Calculated properties

Task: estimate the DFT (r2SCAN) result for an amorphous SiO₂/HfO₂ gate stack with 75% Cs–25% Na oxide dipole layer (remark: a learned potential made the glass).
Answer: added thickness 3.41 angstrom and excess energy per cation over the crystalline oxide -1.51 eV

Task: estimate the DFT (r2SCAN) result for an amorphous SiO₂/HfO₂ gate stack with 75% Cs–25% Dy oxide dipole layer (remark: a learned potential made the glass).
Answer: added thickness 3.56 angstrom and excess energy per cation over the crystalline oxide -1.26 eV

Q: What does DFT (r2SCAN) give for an amorphous SiO₂/HfO₂ gate stack with 50% La–50% V oxide dipole layer (remark: a learned potential made the glass)?
A: The added thickness is 3.24 angstrom and the excess energy per cation over the crystalline oxide is -0.578 eV.

Q: What does DFT (r2SCAN) give for amorphous SiO2/HfO2 with an oxide layer of 50% Ca and 50% Po (remark: a learned potential made the glass)?
A: The added thickness is 2.60 angstrom and the excess energy per cation over the crystalline oxide is -0.422 eV.

Q: What does DFT (r2SCAN) give for an amorphous SiO₂/HfO₂ gate stack with 50% Al–50% Ta oxide dipole layer (remark: a learned potential made the glass)?
A: The added thickness is 2.63 angstrom and the excess energy per cation over the crystalline oxide is 0.337 eV.

Task: estimate the DFT (r2SCAN) result for amorphous SiO2/HfO2 with an oxide layer of 75% Cs and 25% Mg (remark: a learned potential made the glass).
Answer: added thickness 3.33 angstrom and excess energy per cation over the crystalline oxide -1.22 eV

Q: What does DFT (r2SCAN) give for an amorphous SiO₂/HfO₂ gate stack with 75% Ba–25% In oxide dipole layer (remark: a learned potential made the glass)?
A: The added thickness is 2.93 angstrom and the excess energy per cation over the crystalline oxide is -1.14 eV.